First-principles data

At the r²SCAN+rVV10 level, restructured clean β-Ga2O3(010) after a surface uptake of 5.1 HCl nm⁻² (1.37 nm^2 surface supercell) (remark: a rebuilt layer, which a real surface needn't reach) shows a highest occupied state of the slab's upper half relative to the vacuum level of -7.96 eV and a conduction band minimum of the slab's upper half relative to vacuum of -4.03 eV. At the r²SCAN+rVV10 level, the surface obtained from fluorinated wurtzite ZnO(0001) (bridging F density 5.6 nm⁻²) by substituting 2 F per O at a density of 1.8 O nm⁻² (1.08 nm^2 surface supercell) (remark: a rebuilt layer, which a real surface needn't reach; the polar slab has an unscreened field) shows a highest occupied state of the slab's upper half relative to the vacuum level of -7.16 eV and a conduction band minimum of the slab's upper half relative to vacuum of -5.48 eV. According to HSE06//r²SCAN+rVV10, hydroxylated monoclinic HfO2(-111), with 2.3 terminal OH and 2.3 bridging OH per nm², after replacing 4.6 OH per nm² by Br (1.31 nm² cell) has a highest occupied state of the slab's upper half relative to the vacuum level of -7.67 eV and a conduction band minimum of the slab's upper half relative to vacuum of -2.80 eV. At the r²SCAN+rVV10 level, TiO2 (anatase) (101) surface, clean before treatment, with O loss of 5.2 atoms/nm² compensated by 2 Br per lost O (1.16 nm^2 surface supercell) (remark: a rebuilt layer, which a real surface needn't reach) shows a highest occupied state of the slab's upper half relative to the vacuum level of -7.54 eV and a conduction band minimum of the slab's upper half relative to vacuum of -6.05 eV. At the r²SCAN+rVV10 level, restructured a-SiO2 with OH groups after adsorption of 1.4 HF molecules per nm² (1.45 nm^2 surface supercell) (remark: a rebuilt layer, which a real surface needn't reach; one patch of a glass that a learned potential made) shows a highest occupied state of the slab's upper half relative to the vacuum level of -8.19 eV and a conduction band minimum of the slab's upper half relative to vacuum of -1.81 eV. At the HSE06//r²SCAN+rVV10 level, rearranged NH2/NH-terminated amorphous Si3N4 after adsorption of 5.2 HF/nm² (1.16 nm^2 surface supercell) (remark: a rebuilt layer, which a real surface needn't reach; one patch of a glass that a learned potential made) shows a highest occupied state of the slab's upper half relative to the vacuum level of -6.31 eV and a conduction band minimum of the slab's upper half relative to vacuum of -0.88 eV. According to r²SCAN+rVV10, initially bare Ge(100), with buckled dimers (p(2×2)), after adsorbing 1.6 Br per nm² (1.28 nm² cell) (remark: this method missed its lab check on level shifts) has a highest occupied state of the slab's upper half relative to the vacuum level of -5.46 eV and a conduction band minimum of the slab's upper half relative to vacuum of -4.96 eV. According to r²SCAN+rVV10, Si(110), with one H on each top Si atom, after replacing 7.2 H per nm² by Br (1.25 nm² cell) (remark: a rebuilt layer, which a real surface needn't reach; this method missed its lab check on level shifts) has a highest occupied state of the slab's upper half relative to the vacuum level of -5.67 eV and a conduction band minimum of the slab's upper half relative to vacuum of -4.57 eV.